DFT results

When the gas-phase dissociative electron attachment e⁻ + ZnMe(SH) → ZnMe⁻ + SH is calculated with PBE0-D3(BJ)//ωB97X-D3(BJ) (remark: not checked against measurements), the thermochemical reaction threshold ΔE(0 K) is 2.90 eV. When the gas-phase ion-pair formation e⁻ + Al(acac)2 → Al(acac)⁺ + acac⁻ + e⁻ (acac: acetylacetonato) is calculated with PBE0-D3(BJ)//ωB97X-D3(BJ) (remark: not checked against measurements), the thermochemical reaction threshold ΔE(0 K) is 8.76 eV. We ran PBE0-D3(BJ)//ωB97X-D3(BJ) on the reaction (CH₂SiH₃)₂(g) + e⁻ → SiH₃CH₂CH₂SiH₂⁻(g) + H(g) (parent molecule: 1,4-disilabutane) (remark: not checked against measurements) and found that its thermochemical reaction threshold ΔE(0 K) is 2.41 eV. When the gas-phase dissociative ionization e⁻ + ScEtCl2 → ScEtCl⁺ (rearranged) + Cl + 2 e⁻ is calculated with ωB97M-V//ωB97X-D3(BJ) (remark: not checked against measurements), the thermochemical reaction threshold ΔE(0 K) is 11.51 eV. We ran B2GP-PLYP-D3(BJ)//ωB97X-D3(BJ) on the reaction BF(NH₂)₂(g) + e⁻ → B(NH₂)₂⁻(g) + F(g) (remark: not checked against measurements) and found that its thermochemical reaction threshold ΔE(0 K) is 7.19 eV. When the gas-phase dissociative electron attachment e⁻ + RuI2 → RuI⁻ + I is calculated with CCSD(T)//ωB97X-D3(BJ) (remark: not checked against measurements), the thermochemical reaction threshold ΔE(0 K) is 1.07 eV. When the gas-phase dissociative electron attachment e⁻ + Ru(allyl)(cod) → Ru(allyl)⁻ + cod (cod: 1,5-cyclooctadiene) is calculated with B2GP-PLYP-D3(BJ)//ωB97X-D3(BJ) (remark: not checked against measurements; a ground state's spin is unsure; lacks the spin-orbit correction), the thermochemical reaction threshold ΔE(0 K) is 2.98 eV. When the gas-phase DEA channel CoH(CO) + e⁻ → CoH⁻ + CO is calculated with r²SCAN-D4//ωB97X-D3(BJ) (remark: not checked against measurements; a ground state's spin is unsure), the thermochemical reaction threshold ΔE(0 K) is 1.19 eV. When the gas-phase dissociative electron attachment e⁻ + SiH2(NMe3) → SiH(NMe3)⁻ (as loosely held pieces) + H is calculated with PBE0-D3(BJ)//ωB97X-D3(BJ) (remark: not checked against measurements; a ground state's spin is unsure), the thermochemical reaction threshold ΔE(0 K) is 3.02 eV. When dissociative ionization of gaseous MnCl(CO)₂ to MnCl(CO)⁺ + CO + 2e⁻ by electron impact is calculated with ωB97M-V//ωB97X-D3(BJ) (remark: not checked against measurements), the thermochemical reaction threshold ΔE(0 K) is 7.73 eV. We ran B2GP-PLYP-D3(BJ)//ωB97X-D3(BJ) on the gas-phase dissociative electron attachment e⁻ + InH2(iPr) → InH2⁻ + iPr (remark: not checked against measurements) and found that its thermochemical reaction threshold ΔE(0 K) is 0.97 eV. When the gas-phase negative-ion formation process MoCl + e⁻ → Cl⁻ + Mo is calculated with ωB97M-V//ωB97X-D3(BJ) (remark: not checked against measurements), the thermochemical reaction threshold ΔE(0 K) is 0.26 eV.